DFT results

At the r²SCAN-D4/SMD//B3LYP-D4 level, the aqueous oxidation of the Si-Ge bond of SiH2(OH)-Ge(GeH3)3 (a cluster model of SiGe) by peracetic acid (3 further explicit waters, etchant at 1 mol/L, multistep oxidation) (remark: this method missed its lab check; ωB97M-V's barriers for Ge and SiGe are far above those from measured etch rates) shows a Gibbs free energy barrier at 25 °C (largest rise from the reactants or any preceding minimum) of 56.6 kJ mol⁻¹ and a per-bond log10 TST rate (rate in s⁻¹) for 1 M etchant at T = 25 °C of 2.9.
At the r²SCAN+rVV10 level, a C atom (in C5H11O2; bonded to H, 2 O and C) of reacted tBuCOOH (turned into C5H11O2 (with H from the slab, on Si)) on Si0.5Ge0.5(100)-(2×1), with one H on each dimer atom (coverage 0.82 per nm²) (remark: one random arrangement of the alloy; other products may be lower) shows a d(C–H) of 1.10 Å, a length of the shortest carbon–oxygen bond of 1.40 Å, a longest C-O bond distance of 1.42 Å, an interatomic distance between bonded C atoms of 1.54 Å and a height above the topmost non-hydrogen atom of the adsorbate-free surface of 2.6 Å.
At the RPBE//rev-vdW-DF2 level, CH2OH on CH2CHCH2-precovered Rh(111) (3.0 CH2CHCH2/nm²) (supercell area of 1.01 nm²) (remark: the same calculation in rev-vdW-DF2 missed its lab check on clean surfaces) shows a ΔE_form with CH4, H2O and H2 gases as the energy reference of 2.28 eV and a ΔΔE_ads vs. clean surface (positive = weaker binding) of 0.54 eV.
At the scalar-relativistic LDA level, an isolated pair of neutral Si and Mo atoms (lowest electronic state found, spin-unrestricted) (remark: unlike r2SCAN's) shows a number of excess majority-spin electrons at a distance of 1.4 Å of 2, a number of excess majority-spin electrons at a distance of 1.5 Å of 2, a number of excess majority-spin electrons at a distance of 1.6 Å of 2, a number of excess majority-spin electrons at a distance of 1.8 Å of 2 and a number of excess majority-spin electrons at a distance of 2 Å of 2.
At the DFT-LDA level, wurtzite Al0.67Sc0.33N with 2.08% Be on the cation sublattice and 2.08% O on the anion sublattice (0 GPa, Al31Sc16BeN47O quasirandom supercell, single configuration, one polar domain) (remark: the same calculation in r2SCAN+rVV10 missed its lab check) shows a piezoelectric tensor component d33 of 33.7 pm/V, a piezoelectric tensor component d31 of -11.7 pm/V, a piezoelectric tensor component d15 of -2.3 pm/V and a d33,f with in-plane substrate clamping, along c of 16.40 pm/V.
At the ωB97X-D3(BJ) level, gaseous MoH6⁻ (doublet, anion of: molybdenum hexahydride) shows a shortest centre–ligand Mo–H bond distance of 1.690 Å, a max. central atom-ligand distance d(Mo-H) of 1.790 Å, a narrowest H–Mo–H angle of 65 degrees and a largest H–Mo–H bond angle of 140 degrees.
According to r2SCAN meta-GGA, interstitial W in amorphous W39Si23N38 (optimized from starting points in the largest free-volume pockets, avg. over sites) (remark: a learned potential made the glass) has a net Bader charge on W at the saddle point of the lowest-barrier jump of 0.86 e, a Bader volume of W at the saddle point of the lowest-barrier hop of 15.7 Å3, a magnetic moment of W at the saddle point of the lowest-barrier hop of 0.0 μ_B and a nearest-neighbor distance of W at the saddle point of the lowest-barrier hop of 2.01 Å.
At the B3LYP-D4/C-PCM with no outer waters level, [B(OH)4]⁻ dissolved in water (four-coordinate tetrahedral, total spin 0) shows a highest harmonic vibrational frequency of 3822 cm⁻¹.
According to DD-PBE0 on HSE06 geometries, Va_La-Va_O in hexagonal lanthanum(III) oxide [P-3m1] (charge -2, spin 1/2, on the O site with 4 La at a mean 2.39 Å, about Cs symmetry, nucleus: La with 7 O at 2.35 to 2.71 Å, 3.95 Å from the atom with the most spin, mean of 2 alike) (remark: the isotropic part lacks core polarization) has a ¹³⁹La Fermi contact hyperfine coupling of 12.6 MHz and a b(¹³⁹La) (A∥ = a_iso + 2b) of 0.34 MHz.
At the HSE06 hybrid DFT level, N on O's site next to a vacancy of Zn in wurtzite ZnO [P63mc] (charge 0, spin 1/2, about C1 symmetry, nucleus: O with 1 N at 1.37 Å and 2 Zn at 2.06 to 2.07 Å, part of the defect, 1.37 Å from the atom with the most spin) (remark: this charge is never the stable one) shows a smallest-magnitude principal value of the ¹⁷O hyperfine tensor of 5.19 MHz, an intermediate-magnitude principal value of the ¹⁷O hyperfine tensor of 8.41 MHz, a ¹⁷O HFC principal value A_ii (greatest in magnitude) of -114 MHz and a core-polarisation term of the isotropic ¹⁷O HFCC of 32.5 MHz.
At the ωB97X-D3(BJ) level, gaseous Nb(SH)2⁻ (quintet, anion of: bis(sulfanyl)niobium) (remark: a ground state's spin is unsure) shows a Nb Hirshfeld charge of -0.11 e, a q_Hirshfeld per SH ligand of -0.45 e, an integrated spin density on the Nb atom (Hirshfeld partitioning) of 3.72 and a Hirshfeld spin population on each sulfanyl ligand of 0.14.
At the ωB97M-V//r²SCAN+rVV10 level, SiMe3Cl adsorbed on 4H-SiC(0001), with one H on each top Si atom (undissociated, 1.02 molecules/nm²) (remark: not checked against measurements) shows an E_ad (negative values indicate attraction to the surface) of -0.36 eV.
At the harmonic transition-state theory on r²SCAN+rVV10//rev-vdW-DF2 level, IrF6* → IrF5* + F* on Ir(111) already carrying 11.6 × 10¹⁴ Al adatoms/cm² (supercell area of 1.03 nm²) (remark: the same calculation in rev-vdW-DF2 missed its lab check on clean surfaces' barriers; the surface itself rearranges; the search may have missed a lower arrangement of the layer; no saddle was found on the path; may be too fast, as any rise to the separated fragments isn't counted; further bonds break past the saddle) shows a log₁₀ of the surface reaction probability per collision from the gas phase at 300 °C of 0.0.
According to HISS, •Si≡(Ge,O,Si) dangling bond near the interface of the HfO2/SiO2/Si0.75Ge0.25(001) stack with the Si0.75Ge0.25 strained to Si (0.6 Å into the Si0.75Ge0.25 from interface 1, the upper (001) face of Si0.75Ge0.25 against SiO2, total charge -1, reaction: Si-H → H in one of that atom's back bonds) (remark: one path at one site in one model; the end is hardly a minimum; a carrier stays in the bands, so the reacting atoms have another charge; the same calculation in HSE06 missed its lab check) has a back-reaction barrier, E_b,rev of 0.06 eV and a ΔE = E_final − E_initial of 2.38 eV.
According to r²SCAN+rVV10//rev-vdW-DF2, the reaction SiCl2OH* → SiCl2* + OH* on Mo/Si-terminated tetragonal MoSi2(110) (remark: the same calculation in rev-vdW-DF2 missed its lab check) has a barrier height from the adsorbed reactant to the transition state of 0.61 eV.
At the HSE06 on r²SCAN geometries level, an O atom (bonded to 3 In and 1 Zn at 2.02 to 2.27 Å) in In-Ga-Zn oxide (amorphous, 3:1:2 metal atomic ratio) (no defects, quench #5) (remark: such values missed their lab check; a learned potential made the glass) shows a ¹⁷O quadrupolar coupling constant C_Q of -1.16 MHz.